Simulation summary

compound & system & method & remark & estimated asymptotic outward kinetic energy of F$_3$Si for an initial recoil energy of 4.633 eV [eV] & estimated asymptotic outward kinetic energy of F$_3$Si for an initial recoil energy of 5.093 eV [eV] & estimated asymptotic outward kinetic energy of F$_3$Si for an initial recoil energy of 8.489 eV [eV] & estimated asymptotic outward kinetic energy of F$_3$Si for an initial recoil energy of 9.663 eV [eV] \\
\hline
initially bare Si(100), with buckled dimers (p(2×2)), then modified (added F: 16.9 per nm²) & recoil ejection of F from the surface, kick along the outward normal to the F atom, which has 1 F-Si bond to the surface and is outermost, 1.18 nm² cell at 0 K & r2SCAN molecular dynamics & not checked against measurements & 0.20 & 0.58 & 1.51 & 1.85 \\